First-principles data

Formula & Symmetry & System & Method & Remark & Result \\
\hline
melilite-type Ba$_2$MgGe$_2$O$_7$ & - & (001) surface plane & band alignment in G0W0 (on r²SCAN's bands) & about 3.0 eV less on a face of like energy & E$_{CBM}$ − E$_{CBM}$(CdTe) for the most stable facet in G₀W₀ 5.79 eV \\
cubic Sc$_2$Ti$_2$O$_7$ & Fd-3m & (110) surface plane, against: CdTe & band alignment in G0W0 (on r²SCAN's bands) & a learned potential puts a cut that couldn't be used 0.70 J/m² lower; the crystal distorts in a learned potential & E$_{CBM}$ − E$_{CBM}$(CdTe) for the most stable facet in G₀W₀ 2.50 eV; VBO for holes coming from CdTe (G₀W₀, most stable face) -0.15 eV; lower of the electron and hole barriers from CdTe (G0W0) -0.15 eV \\